First-principles data

## gas-phase silylation TaCp(CO)4 + SiH4 → Ta(SiH3)(CO)4 + CpH
ωB97X-D3(BJ) results
remark: an atom bridges the metal and another atom in the product
interatomic distance R(Ta-Si) of the newly created bond in the first product: 2.41 Å
Mayer bond order of the new Ta-Si bond in the first product: 1.00
Hirshfeld charge of Ta in the first product: 0.18 e

## Pt(111)/w-Al0.67Sc0.33N(0001)/Pt(111) capacitor in short circuit, 8 cation planes, zigzag-chain ordering, coherently strained fcc Pt, abrupt single-domain, Ta-substituted first electrode plane at the top interface, P toward the top interface
RPBE on r²SCAN+rVV10 geometries results
remark: the same calculation in HSE06 missed its lab check; an electrode reconstructed
φ_Bn at the interface where P points from the electrode into the film: 1.66 eV
electron Schottky barrier height with polarization pointing toward the interface: 1.63 eV
hole SBH at the interface on the tail side of the polarization vector: 1.29 eV
E_F − E_V at the interface that the polarisation points towards: 1.32 eV

## single Mn atom adsorbed on the Ir(111) surface at a biaxial tensile strain of 1.5%
transition-state theory on r²SCAN+rVV10 results
remark: not checked against measurements
hopping rate per path in the easiest direction at 25 °C: 1.1e+09 s⁻¹
hopping rate per path in the easiest direction at 100 °C: 5.2e+09 s⁻¹
hopping rate per path in the easiest direction at 250 °C: 3.1e+10 s⁻¹
hopping rate per path in the easiest direction at 400 °C: 8.2e+10 s⁻¹

## interstitial Zn in amorphous SiBCN containing 8% H, q = 0, cell-to-cell mean
r²SCAN+rVV10 on r²SCAN geometries results
remark: not checked against measurements; the glass is a bond-switching model; the guest binds to a flaw of the glass in some cells
E_m for migration 10 Å away from the lowest-energy site: 3.27 eV

## GaAlSb2 in P-4m2, Cl interstitial (Cl_i), alloy with an ordered atomic arrangement
HSE06 hybrid DFT results
remark: a lower state may be missing; spin-orbit coupling matters here, and is left out; this method missed its lab check
(−/+) level relative to the valence band maximum: 0.41 eV
(−/+) level's depth below the conduction band minimum: 0.68 eV

## bilayer of GaSe-type In2SSe (S-In-In-Se from the bottom) on InSe in AbbA BaaB stacking, bottom-up stacking notation, uppercase anions, strained into a commensurate 1×1 cell
rev-vdW-DF2 results
remark: not checked against measurements
E_VBM − E_vac (top side): -5.851 eV
CBM energy referenced to the top-surface vacuum level: -4.828 eV

## oxygen vacancy (V_O) close to the interface between amorphous HfO2 and amorphous SiO2 (model 2), 5.4 Å into the amorphous HfO2 from interface 1, total charge 0, reaction: among the atoms of the O vacancy + H2, a step that breaks Hf-H, Hf-H, Hf-H and Hf-O and forms Hf-H, Hf-H, Hf-O, Hf-H and Hf-O
HSE06 + transition-state theory with a kT/h prefactor results
remark: one path at one site in one model; a more direct path may be much lower; not checked against measurements
log10 of the ZPE-corrected forward rate constant in s⁻¹ at 125 °C: -1.7
log10 of the ZPE-corrected forward rate constant in s⁻¹ at 400 °C: 4.5
base-10 logarithm of the reverse rate constant (s⁻¹) including zero-point energy at 125 °C: -1.2
base-10 logarithm of the reverse rate constant (s⁻¹) including zero-point energy at 400 °C: 4.8

## gas-phase dissociative electron attachment e⁻ + MgCp(tBu) → MgCp⁻ + tBu
r²SCAN-D4//ωB97X-D3(BJ) results
remark: not checked against measurements
minimum energy thermochemically required for the reaction at 0 K: 1.01 eV

## CdF2(111) facet, reaction CdCl* + F* + HCl(g) → CdCl2* + HF(g) at a top Cd atom (originally bonded to 7 F), 1.50 nm² slab cell
HSE06-D3(BJ)//r²SCAN+rVV10 results
remark: not checked against measurements
reaction energy of ligand uptake: -0.86 eV

## exit-channel complex of the gas-phase Al(CH3)2Cl + SiH2I2 → Al(CH3)2I + SiH2ClI ligand exchange, multiplicity = 1
PW6B95-D3(BJ)//ωB97X-D3(BJ) results
remark: not checked against measurements
H(298 K) − ΣH(free reactants, 298 K): -34.7 kJ/mol

## gaseous Ir(hfac), name: (hexafluoroacetylacetonato)iridium
G0W0@ωB97X-D3(BJ)//ωB97X-D3(BJ) results
remark: not checked against measurements
BE of occupied level 7 (levels counted from the highest, degeneracies grouped): 13.2 eV
BE of occupied level 8 (levels counted from the highest, degeneracies grouped): 15.1 eV
BE of occupied level 9 (levels counted from the highest, degeneracies grouped): 15.5 eV
BE of occupied level 10 (levels counted from the highest, degeneracies grouped): 15.9 eV
BE of occupied level 11 (levels counted from the highest, degeneracies grouped): 16.1 eV
BE of occupied level 12 (levels counted from the highest, degeneracies grouped): 16.3 eV

## vacancy-compensated layered hexagonal AlN (buckling fixed at zero, 12.5 cation% Ca, 4.17% of N sites vacant), unstressed, disorder represented by a single Al42Ca6N46 quasirandom cell
HSE06 on r²SCAN+rVV10 geometries results
remark: this method missed its lab check
calculated bandgap energy (counting any defect levels): 1.24 eV

## Zr substituting for Ta in amorphous Ru37Ta37N26, average over sites
RPBE on r²SCAN geometries results
remark: not checked against measurements; a learned potential made the glass; only 2 sites gave a value; sites were chosen for an easy hop of the host's atom
binding energy of the solute–V_Ta pair at neighbouring sites (positive = bound): -0.11 eV
activation barrier for a jump into an adjacent vacant Ta site: 1.03 eV
E_a(vacancy hop) − E_a(Ta self-hop), from barrier difference minus vacancy binding: -0.36 eV

## gaseous CHF2O, name: difluoromethoxy radical
binary-encounter-Bethe (BEB) theory on G0W0 levels//ωB97X-D3(BJ) results
remark: not checked against measurements
total ionisation cross section σ_ion for 15 eV electrons: 0.0535 Å²
total ionisation cross section σ_ion for 20 eV electrons: 0.710 Å²
total ionisation cross section σ_ion for 30 eV electrons: 2.43 Å²
total ionisation cross section σ_ion for 50 eV electrons: 4.41 Å²
total ionisation cross section σ_ion for 70 eV electrons: 5.26 Å²
total ionisation cross section σ_ion for 100 eV electrons: 5.65 Å²

## gas-phase dissociative ionization e⁻ + Sb(NEtMe)2(OH) → Sb(NEtMe)2⁺ + OH + 2 e⁻
PBE0-D3(BJ)//ωB97X-D3(BJ) results
remark: not checked against measurements
minimum energy thermochemically required for the reaction at 0 K: 9.41 eV

## MgO in Fm-3m, B on Mg's site next to Ti on Mg's site, charge -1, spin 1, about Cs symmetry, nucleus: O with 5 Mg at 1.96 to 2.06 Å, 4.79 Å from the atom with the most spin
r²SCAN on HSE06 geometries results
C_Q(¹⁷O): 1.37 MHz
Voronoi atomic spin population ρ: 0.052 electrons

## InAlP2 (P-4m2) with Si on 6.25% of the In sites (6.8×10²⁰ cm⁻³), ordered alloy, periodic array of neutral dopants, at the undoped r2SCAN lattice, no spin-orbit coupling
LAK on r²SCAN geometries results
remark: not checked against measurements
doping-induced valence band edge shift (aligned at the host cores): -0.048 eV
VBM spectral weight: 95 %
silicon character of the valence band edge: 0.2 %
doping-induced conduction band edge shift (aligned at the host cores): -0.085 eV
conduction-band-edge spectral weight after doping: 92 %
Si character of the CBM: 5.2 %

## amorphous ternary oxide containing indium and zinc in a mole ratio of 2 to 1, Zn atom (bonded to 4 O; 3.55 Å from the defect) at an O vacancy holding one H (charge +1; as H on metal; the missing O was bonded to 2 In and 2 Zn; nearest metals Zn at 2.2 Å, Zn at 2.3 Å, In at 2.3 Å, In at 2.6 Å and In at 3.0 Å)
LAK on r²SCAN geometries results
remark: such values missed their lab check; a learned potential made the glass
zinc-67 quadrupolar coupling C_Q: 8.2 MHz

## FePd in P4/mmm, cleavage fracture on (001) planes, L1_0 structure, cleaved between layers 1.86 Å apart into Fe- and Pd-terminated surfaces
DFT (PBEsol) results
number of broken bonds per unit area: 56.2 per nm²
longitudinal elastic constant normal to the plane: 297 GPa

## wurtzite AlN in P63mc, Pt on Al's site, charge -2, spin 1/2, about C1 symmetry, nucleus: Al with 4 N at 1.80 to 1.91 Å, 3.0 Å from the atom with the most spin
DD-PBE0 on HSE06 geometries results
aluminum-27 nuclear quadrupole coupling eQV_zz/h: -6.82 MHz
Voronoi atomic spin population ρ: 0.011 electrons

## an O vacancy holding one H in amorphous Sn-Zn oxide (Sn:Zn = 1:2), mean over sites, Fermi level at the conduction band minimum, against ½O2 and ½H2
DD-PBE0 results
remark: a learned potential made the glass; not checked against measurements; some of its traps are shallow in r2SCAN, and may ionise in a larger cell
E_f (q = -1): 3.85 eV

## shorted capacitor of polar (Pca21) Hf0.5Zr0.5O2 (001) on Ti-ended TiN(111) and under RuAl(110), 8 cation planes thick, ordered alloy, rock-salt TiN and CsCl-type RuAl strained to fit the film, abrupt single-domain model, polarization counted from cubic fluorite, at the bottom electrode
TASK on r²SCAN+rVV10 geometries results
remark: the same calculation in r2SCAN+rVV10 missed its lab check; includes any change in the interface's bonding
electron barrier with polarization pointing away from the electrode minus that with it pointing toward the electrode: 0.77 eV

## Al3Ir in P6_3/mmc, unsupported Ø 0.6 nm nanowire with [2-1-10] axial orientation, made, 8 atoms per unit cell, composition Al6Ir2
r2SCAN meta-GGA results
remark: this method missed its lab check on elements' work functions
work function: 4.25 eV

## amorphous InGaZnO_x (In/Ga/Zn molar ratio 1/4/1), Ga atom (bonded to 5 O; 2.80 Å from the defect) at an O vacancy holding two H (charge +2; as one H on metal and a hydroxyl; the missing O was bonded to 1 In, 1 Ga and 1 Zn; nearest metals Ga at 2.0 Å, In at 2.2 Å, Zn at 2.2 Å, Ga at 3.2 Å and Ga at 3.8 Å)
HSE06 on r²SCAN geometries results
remark: such values missed their lab check; a learned potential made the glass
nuclear quadrupole coupling constant C_Q of ⁷¹Ga: 18.0 MHz